DFT results

compound & symmetry & method & density [g/cm³] & energy above competing phases [meV/atom] & cohesive energy [eV/atom] \\
\hline
Si₃S₇ & #2 & r²SCAN+rVV10 & 2.06 & 37 & 4.24 \\